Relaxed structures from a DFT study of Al(EtCp) adsorbed on Al-terminated Ni2Al3(10-11)

They can include metastable forms and reference structures, such as a clean host or a free molecule. Learned potentials proposed many of the starting structures, and made any amorphous part.

A slab (Al61C7H9Ni30), relaxed in rev-vdW-DF2 with the first 50 atoms held:
107
Lattice="11.7163 0 0 -5.5533 10.3166 0 0 0 27.5" pbc="T T F"
Al 5.361 1.13 6
Al 1.908 3.193 6
Al -1.546 5.256 6
Al 6.716 7.32 6
Al 3.262 9.383 6
Al 2.685 0.572 6.108
Al 8.154 1.882 6.054
Al -0.769 2.635 6.108
Al 4.7 3.946 6.054
Al 7.493 4.698 6.108
Al 1.246 6.009 6.054
Al 4.039 6.762 6.108
Al -2.208 8.072 6.054
Al 0.585 8.825 6.108
Al 6.055 10.136 6.054
Ni 9.837 0.777 7.418
Ni 6.383 2.841 7.418
Ni 2.929 4.904 7.418
Ni -0.524 6.967 7.418
Ni -3.978 9.031 7.418
Ni 7.162 0.221 7.528
Ni 3.708 2.284 7.528
Ni 0.254 4.348 7.528
Ni -3.2 6.411 7.528
Ni 5.063 8.474 7.528
Al 2.598 0.427 8.839
Al -0.856 2.49 8.839
Al 7.407 4.553 8.839
Al 3.953 6.617 8.839
Al 0.499 8.68 8.839
Al 5.391 1.179 8.892
Al 8.184 1.932 8.946
Al 1.937 3.243 8.892
Al 4.73 3.995 8.946
Al -1.517 5.306 8.892
Al 1.276 6.059 8.946
Al 6.746 7.369 8.892
Al -2.178 8.122 8.946
Al 3.292 9.433 8.892
Al 6.085 10.185 8.946
Ni 7.074 0.074 10.257
Ni 3.62 2.138 10.257
Ni 0.166 4.201 10.257
Ni -3.287 6.264 10.257
Ni 4.975 8.328 10.257
Ni 0.945 1.582 10.366
Ni 9.207 3.645 10.366
Ni 5.753 5.708 10.366
Ni 2.299 7.771 10.366
Ni -1.155 9.835 10.366
Al 4.655 3.856 11.64
Al 1.194 5.924 11.631
Al -2.258 7.985 11.638
Al 6 10.054 11.639
Al 2.611 0.448 11.711
Al 8.095 1.784 11.674
Al -0.841 2.513 11.709
Al 7.42 4.576 11.708
Al 3.963 6.636 11.706
Al 5.409 1.217 11.795
Al 1.963 3.283 11.765
Al -1.498 5.339 11.768
Al 6.768 7.412 11.764
Al 0.529 8.73 11.753
Al 3.319 9.466 11.787
Ni 9.888 0.874 13.228
Ni 0.848 1.397 13.184
Ni 6.441 2.93 13.226
Ni 9.1 3.465 13.194
Ni 5.639 5.539 13.178
Ni 2.179 7.578 13.166
Ni -1.262 9.645 13.167
Ni 2.989 4.974 13.257
Ni -0.491 7.025 13.251
Ni -3.944 9.113 13.259
Al 4.574 3.683 14.426
Al 1.086 5.714 14.401
Al -2.376 7.812 14.421
Al 5.871 9.883 14.419
Al 2.729 0.602 14.475
Al 5.355 1.108 14.54
Al 8.049 1.712 14.537
Al -0.724 2.685 14.476
Al 1.926 3.153 14.464
Al 7.508 4.752 14.477
Al -1.572 5.23 14.476
Al 4.055 6.83 14.461
Al 6.688 7.307 14.463
Al 3.224 9.374 14.515
Al 0.534 8.742 14.581
Al 7.03 0.035 16.416
H 0.711 6.846 17.237
H 3.141 7.576 17.468
H 1.717 5.627 18.056
C 1.307 6.643 18.144
H 3.87 10.238 18.156
C 7.519 1.1 18.336
H 7.863 2.13 18.279
C 2.424 7.672 18.306
C 2.787 10.25 18.27
C 1.95 9.097 18.37
C 6.168 0.668 18.451
H 5.292 1.312 18.485
H -0.278 8.936 18.506
C 0.611 9.561 18.474
H 0.617 6.654 19.001
H 3.006 7.447 19.218

A slab (Al61C7H9Ni30), relaxed in rev-vdW-DF2 with the first 50 atoms held:
107
Lattice="11.7163 0 0 -5.5533 10.3166 0 0 0 27.5" pbc="T T F"
Al 5.361 1.13 6
Al 1.908 3.193 6
Al -1.546 5.256 6
Al 6.716 7.32 6
Al 3.262 9.383 6
Al 2.685 0.572 6.108
Al 8.154 1.882 6.054
Al -0.769 2.635 6.108
Al 4.7 3.946 6.054
Al 7.493 4.698 6.108
Al 1.246 6.009 6.054
Al 4.039 6.762 6.108
Al -2.208 8.072 6.054
Al 0.585 8.825 6.108
Al 6.055 10.136 6.054
Ni 9.837 0.777 7.418
Ni 6.383 2.841 7.418
Ni 2.929 4.904 7.418
Ni -0.524 6.967 7.418
Ni -3.978 9.031 7.418
Ni 7.162 0.221 7.528
Ni 3.708 2.284 7.528
Ni 0.254 4.348 7.528
Ni -3.2 6.411 7.528
Ni 5.063 8.474 7.528
Al 2.598 0.427 8.839
Al -0.856 2.49 8.839
Al 7.407 4.553 8.839
Al 3.953 6.617 8.839
Al 0.499 8.68 8.839
Al 5.391 1.179 8.892
Al 8.184 1.932 8.946
Al 1.937 3.243 8.892
Al 4.73 3.995 8.946
Al -1.517 5.306 8.892
Al 1.276 6.059 8.946
Al 6.746 7.369 8.892
Al -2.178 8.122 8.946
Al 3.292 9.433 8.892
Al 6.085 10.185 8.946
Ni 7.074 0.074 10.257
Ni 3.62 2.138 10.257
Ni 0.166 4.201 10.257
Ni -3.287 6.264 10.257
Ni 4.975 8.328 10.257
Ni 0.945 1.582 10.366
Ni 9.207 3.645 10.366
Ni 5.753 5.708 10.366
Ni 2.299 7.771 10.366
Ni -1.155 9.835 10.366
Al 4.673 3.867 11.639
Al 1.201 5.922 11.65
Al -2.261 7.991 11.649
Al 5.998 10.075 11.643
Al 2.594 0.448 11.711
Al 8.083 1.764 11.675
Al 3.974 6.626 11.712
Al 0.518 8.712 11.732
Al 5.397 1.222 11.763
Al -0.799 2.539 11.759
Al 1.984 3.281 11.77
Al 7.423 4.622 11.754
Al -1.492 5.348 11.762
Al 6.758 7.428 11.771
Al 3.327 9.459 11.763
Ni 9.106 3.469 13.006
Ni 9.852 0.868 13.232
Ni 6.453 2.897 13.228
Ni 2.196 7.593 13.19
Ni -1.264 9.657 13.191
Ni 0.808 1.395 13.276
Ni 3.002 4.998 13.267
Ni 5.653 5.498 13.27
Ni -0.483 7.032 13.257
Ni -3.931 9.138 13.27
Al 2.79 0.717 14.44
Al 5.512 1.042 14.448
Al 4.507 3.563 14.382
Al 1.101 5.771 14.441
Al 4.114 6.917 14.442
Al -2.35 7.82 14.436
Al 3.113 9.475 14.447
Al 5.811 9.79 14.39
Al 1.81 3.227 14.466
Al -1.577 5.184 14.46
Al 6.784 7.251 14.466
Al 0.561 8.784 14.53
Al -0.871 2.611 14.643
Al 7.534 4.604 14.615
Al 8.141 1.87 14.672
Al 9.111 3.474 16.611
H 5.645 3.83 17.178
H 6.991 5.964 17.541
H 4.692 5.131 17.938
C 5.543 4.45 18.087
H -2.016 5.878 18.19
C -2.314 4.846 18.374
C 6.826 5.234 18.357
C -1.433 3.736 18.545
H -0.348 3.768 18.488
C 8.055 4.381 18.489
C 9.485 2.58 18.743
C 8.119 2.977 18.704
H 7.267 2.305 18.776
H 9.851 1.562 18.853
H 5.294 3.776 18.92
H 6.705 5.836 19.275

A slab (Al61C7H9Ni30), relaxed in rev-vdW-DF2 with the first 50 atoms held:
107
Lattice="11.7163 0 0 -5.5533 10.3166 0 0 0 27.5" pbc="T T F"
Al 5.361 1.13 6
Al 1.908 3.193 6
Al -1.546 5.256 6
Al 6.716 7.32 6
Al 3.262 9.383 6
Al 2.685 0.572 6.108
Al 8.154 1.882 6.054
Al -0.769 2.635 6.108
Al 4.7 3.946 6.054
Al 7.493 4.698 6.108
Al 1.246 6.009 6.054
Al 4.039 6.762 6.108
Al -2.208 8.072 6.054
Al 0.585 8.825 6.108
Al 6.055 10.136 6.054
Ni 9.837 0.777 7.418
Ni 6.383 2.841 7.418
Ni 2.929 4.904 7.418
Ni -0.524 6.967 7.418
Ni -3.978 9.031 7.418
Ni 7.162 0.221 7.528
Ni 3.708 2.284 7.528
Ni 0.254 4.348 7.528
Ni -3.2 6.411 7.528
Ni 5.063 8.474 7.528
Al 2.598 0.427 8.839
Al -0.856 2.49 8.839
Al 7.407 4.553 8.839
Al 3.953 6.617 8.839
Al 0.499 8.68 8.839
Al 5.391 1.179 8.892
Al 8.184 1.932 8.946
Al 1.937 3.243 8.892
Al 4.73 3.995 8.946
Al -1.517 5.306 8.892
Al 1.276 6.059 8.946
Al 6.746 7.369 8.892
Al -2.178 8.122 8.946
Al 3.292 9.433 8.892
Al 6.085 10.185 8.946
Ni 7.074 0.074 10.257
Ni 3.62 2.138 10.257
Ni 0.166 4.201 10.257
Ni -3.287 6.264 10.257
Ni 4.975 8.328 10.257
Ni 0.945 1.582 10.366
Ni 9.207 3.645 10.366
Ni 5.753 5.708 10.366
Ni 2.299 7.771 10.366
Ni -1.155 9.835 10.366
Al 8.105 1.796 11.638
Al 4.647 3.863 11.638
Al -2.255 7.984 11.639
Al 6.001 10.052 11.634
Al 2.607 0.445 11.704
Al 7.421 4.575 11.711
Al 1.189 5.914 11.665
Al 3.968 6.64 11.709
Al 0.513 8.704 11.708
Al 5.413 1.222 11.765
Al -0.822 2.545 11.761
Al 1.965 3.276 11.789
Al -1.499 5.344 11.793
Al 6.771 7.41 11.765
Al 3.311 9.465 11.766
Ni 9.869 0.833 13.248
Ni 0.824 1.391 13.171
Ni 9.101 3.453 13.172
Ni 2.983 4.999 13.224
Ni 5.657 5.524 13.184
Ni -0.469 7.06 13.221
Ni 2.191 7.59 13.195
Ni -1.268 9.664 13.176
Ni 6.418 2.923 13.259
Ni -3.921 9.101 13.258
Al 7.983 1.619 14.42
Al 4.517 3.692 14.42
Al -2.337 7.805 14.423
Al 5.895 9.845 14.409
Al 2.704 0.639 14.455
Al 5.333 1.117 14.466
Al 1.872 3.183 14.52
Al 7.538 4.731 14.475
Al -1.549 5.229 14.534
Al 1.129 5.818 14.502
Al 4.083 6.809 14.474
Al 6.731 7.282 14.465
Al 0.6 8.878 14.476
Al 3.237 9.355 14.474
Al -0.831 2.532 14.609
Al 0.122 4.149 16.419
H 0.728 0.77 17.197
H 2.739 2.26 17.642
H 2.444 4.994 18.054
H 0.232 6.55 18.133
H -3.553 10.261 18.131
C 1.267 0.763 18.161
C 1.424 4.648 18.214
C 0.259 5.471 18.26
C 1.956 2.104 18.406
C 1.029 3.286 18.396
C -0.387 3.28 18.538
C -0.863 4.619 18.453
H -1.904 4.932 18.488
H -1.012 2.396 18.636
H 0.536 0.529 18.95
H 2.485 2.074 19.376

A slab (Al61C7H9Ni30), relaxed in rev-vdW-DF2 with the first 50 atoms held:
107
Lattice="11.7163 0 0 -5.5533 10.3166 0 0 0 27.5" pbc="T T F"
Al 5.361 1.13 6
Al 1.908 3.193 6
Al -1.546 5.256 6
Al 6.716 7.32 6
Al 3.262 9.383 6
Al 2.685 0.572 6.108
Al 8.154 1.882 6.054
Al -0.769 2.635 6.108
Al 4.7 3.946 6.054
Al 7.493 4.698 6.108
Al 1.246 6.009 6.054
Al 4.039 6.762 6.108
Al -2.208 8.072 6.054
Al 0.585 8.825 6.108
Al 6.055 10.136 6.054
Ni 9.837 0.777 7.418
Ni 6.383 2.841 7.418
Ni 2.929 4.904 7.418
Ni -0.524 6.967 7.418
Ni -3.978 9.031 7.418
Ni 7.162 0.221 7.528
Ni 3.708 2.284 7.528
Ni 0.254 4.348 7.528
Ni -3.2 6.411 7.528
Ni 5.063 8.474 7.528
Al 2.598 0.427 8.839
Al -0.856 2.49 8.839
Al 7.407 4.553 8.839
Al 3.953 6.617 8.839
Al 0.499 8.68 8.839
Al 5.391 1.179 8.892
Al 8.184 1.932 8.946
Al 1.937 3.243 8.892
Al 4.73 3.995 8.946
Al -1.517 5.306 8.892
Al 1.276 6.059 8.946
Al 6.746 7.369 8.892
Al -2.178 8.122 8.946
Al 3.292 9.433 8.892
Al 6.085 10.185 8.946
Ni 7.074 0.074 10.257
Ni 3.62 2.138 10.257
Ni 0.166 4.201 10.257
Ni -3.287 6.264 10.257
Ni 4.975 8.328 10.257
Ni 0.945 1.582 10.366
Ni 9.207 3.645 10.366
Ni 5.753 5.708 10.366
Ni 2.299 7.771 10.366
Ni -1.155 9.835 10.366
Al 8.101 1.8 11.649
Al 4.643 3.885 11.644
Al -2.235 7.993 11.639
Al 6.009 10.049 11.65
Al 2.619 0.436 11.711
Al -0.837 2.522 11.732
Al 7.402 4.575 11.711
Al 1.175 5.891 11.674
Al 5.404 1.238 11.77
Al 1.972 3.269 11.763
Al -1.511 5.348 11.763
Al 4.009 6.666 11.76
Al 6.792 7.407 11.77
Al 0.515 8.748 11.753
Al 3.316 9.475 11.763
Ni 2.198 7.596 13.007
Ni 0.841 1.403 13.19
Ni 9.097 3.467 13.191
Ni 2.944 4.994 13.232
Ni -0.456 7.023 13.227
Ni 9.878 0.843 13.258
Ni 6.43 2.948 13.27
Ni 5.615 5.521 13.277
Ni -3.907 9.124 13.267
Ni -1.256 9.624 13.269
Al 2.758 0.726 14.442
Al 8.01 1.629 14.436
Al 1.761 3.283 14.447
Al 4.457 3.601 14.392
Al 7.596 4.843 14.44
Al -1.399 5.17 14.448
Al -2.402 7.691 14.382
Al 5.909 9.898 14.441
Al 5.428 1.061 14.464
Al -0.793 2.596 14.529
Al 6.616 7.353 14.466
Al 3.231 9.309 14.464
Al 3.933 6.736 14.648
Al 0.623 8.73 14.614
Al 1.23 5.992 14.667
Al 2.179 7.592 16.613
H -1.317 8.104 17.177
H 0.151 10.157 17.52
H -2.191 9.465 17.924
C -1.382 8.737 18.08
H 2.854 9.933 18.24
C -0.055 9.446 18.343
C 2.495 8.918 18.401
H 4.397 7.73 18.543
C 1.123 8.526 18.486
C 3.31 7.757 18.575
H 0.215 6.495 18.729
C 2.445 6.646 18.743
C 1.105 7.119 18.684
H 2.752 5.607 18.847
H -1.67 8.086 18.919
H -0.142 10.064 19.255

A slab (Al61C7H9Ni30), relaxed in rev-vdW-DF2 with the first 50 atoms held:
107
Lattice="11.7163 0 0 -5.5533 10.3166 0 0 0 27.5" pbc="T T F"
Al 5.361 1.13 6
Al 1.908 3.193 6
Al -1.546 5.256 6
Al 6.716 7.32 6
Al 3.262 9.383 6
Al 2.685 0.572 6.108
Al 8.154 1.882 6.054
Al -0.769 2.635 6.108
Al 4.7 3.946 6.054
Al 7.493 4.698 6.108
Al 1.246 6.009 6.054
Al 4.039 6.762 6.108
Al -2.208 8.072 6.054
Al 0.585 8.825 6.108
Al 6.055 10.136 6.054
Ni 9.837 0.777 7.418
Ni 6.383 2.841 7.418
Ni 2.929 4.904 7.418
Ni -0.524 6.967 7.418
Ni -3.978 9.031 7.418
Ni 7.162 0.221 7.528
Ni 3.708 2.284 7.528
Ni 0.254 4.348 7.528
Ni -3.2 6.411 7.528
Ni 5.063 8.474 7.528
Al 2.598 0.427 8.839
Al -0.856 2.49 8.839
Al 7.407 4.553 8.839
Al 3.953 6.617 8.839
Al 0.499 8.68 8.839
Al 5.391 1.179 8.892
Al 8.184 1.932 8.946
Al 1.937 3.243 8.892
Al 4.73 3.995 8.946
Al -1.517 5.306 8.892
Al 1.276 6.059 8.946
Al 6.746 7.369 8.892
Al -2.178 8.122 8.946
Al 3.292 9.433 8.892
Al 6.085 10.185 8.946
Ni 7.074 0.074 10.257
Ni 3.62 2.138 10.257
Ni 0.166 4.201 10.257
Ni -3.287 6.264 10.257
Ni 4.975 8.328 10.257
Ni 0.945 1.582 10.366
Ni 9.207 3.645 10.366
Ni 5.753 5.708 10.366
Ni 2.299 7.771 10.366
Ni -1.155 9.835 10.366
Al 8.105 1.796 11.632
Al 4.645 3.863 11.64
Al -2.253 7.984 11.639
Al 6.001 10.051 11.638
Al 2.611 0.448 11.71
Al 7.419 4.573 11.707
Al 1.188 5.91 11.677
Al 3.967 6.64 11.709
Al 0.511 8.703 11.709
Al 5.414 1.222 11.764
Al -0.824 2.545 11.758
Al 1.964 3.277 11.788
Al -1.5 5.346 11.789
Al 6.773 7.41 11.763
Al 3.311 9.466 11.768
Ni 9.873 0.836 13.249
Ni 0.829 1.396 13.165
Ni 9.095 3.449 13.169
Ni 2.981 4.999 13.224
Ni 5.657 5.529 13.178
Ni -0.463 7.056 13.228
Ni 2.193 7.593 13.194
Ni -1.27 9.663 13.184
Ni 6.418 2.926 13.258
Ni -3.921 9.101 13.259
Al 7.974 1.603 14.404
Al 4.527 3.709 14.425
Al -2.339 7.796 14.422
Al 5.907 9.867 14.422
Al 2.693 0.63 14.472
Al 5.32 1.128 14.464
Al 1.886 3.182 14.522
Al 7.542 4.744 14.464
Al -1.541 5.224 14.521
Al 1.152 5.846 14.547
Al 4.079 6.8 14.478
Al 6.72 7.291 14.462
Al 0.608 8.889 14.475
Al 3.254 9.35 14.476
Al -0.817 2.55 14.592
Al 0.161 4.178 16.414
H 8.501 3.194 17.15
H 10.295 1.452 17.594
H 7.878 1.788 18.05
C 8.566 2.645 18.105
H 2.392 4.604 18.329
H -1.939 5.163 18.31
C 0.29 5.382 18.343
H 0.424 6.46 18.29
H 1.23 2.167 18.372
C 9.996 2.182 18.372
C 0.708 3.122 18.393
C -0.707 3.291 18.405
C 1.323 4.407 18.367
C -0.96 4.692 18.358
H 8.202 3.317 18.898
H 10.036 1.629 19.328
